Calculated properties

* rock-salt CaSe in Fm-3m, No. 225, (001) surface, 11.9 Å film: HSE06@PBE calculated smallest direct gap 3.378 eV; vs experiment: bulk CaSe (NaCl type, Fm-3m): smallest direct gap 4.9 eV (single crystal, 2 K, direct gap at X point)
* GaAlN₂ in P4/mmm, No. 123, (110) surface, 8.3 Å film: DFT (PBEsol) surface energy 1.24 J/m2
* Cd₃SSeTe in Cm, No. 8: GLLB-SC calculated band gap 1.29 eV
* rock-salt CdO, (001) surface, 9.4 Å film: r2SCAN+D3(BJ) electron affinity 4.76 eV